Simulation summary

O2/H:4H-SiC(000-1), with each top-layer C bonded to a single H, coverage 1.02 per nm², intact by r2SCAN+rVV10 (remark: the gap nearly closes, so it's sensitive to the cell and method; at best metastable, as a reacted form is lower in r2SCAN+rVV10) -> shortest nonbonded distance from adsorbate O to surface H 2.76 Å, largest change in O-O bond length on adsorption 0.001 Å